Calculated properties

According to rev-vdW-DF2, TaNbW2C3 (R3m, No. 160) has an average DOS within approximately ±0.4 eV of the Fermi level of 0.446 states/eV per atom.
At the PET-OMAD-S (machine-learned potential) level, CdSn4Te5 (I4/m) shows a wavenumber of the lowest-lying optical phonon at the Brillouin zone centre (negative if imaginary) of 20.73 cm-1.
According to r²SCAN+rVV10, ZnInAsTe (R3m, No. 160) has an electron effective mass m* of 0.05 m_e.
According to DFT-LDA, the (110) surface of Cs2RbScF6 (Fm-3m, No. 225) (film thickness 9.9 Å) has a valence band maximum below the vacuum level of 7.17 eV.